With r2SCAN with HSE06 band edges, we obtain for N_O in russellite Bi2WO6 (site 4a at 0.23 0.27 0.85) (remark: further charges may be stable) an emission width at 300 K (electron capture at charge 0) of 0.62 eV.
With r2SCAN with HSE06 band edges, we obtain for N_Mo in Mg3MoN4 (magnesium molybdenum nitride) [Pmn21, #31] an emission width at 300 K (hole capture at charge -1) of 0.54 eV.
With r2SCAN+rVV10 with HSE06 band edges, we obtain for interstitial S in HgCdS2 [Pna21] an emission width at 300 K (electron capture at charge +1) of 0.36 eV.
Calculations on Se on Cd's site in Cd3Te2Se [Cc] (site 4a at 0.0 0.24 0.52) with r2SCAN+rVV10 with HSE06 band edges (remark: further charges may be stable) yield an emission width at 300 K (electron capture at charge +1) of 0.38 eV.